Calculated properties

hybrid DFT (HSE06) gives Ni4TiSi3 (space group Cmm2) a calculated energy band gap of 0.0 eV.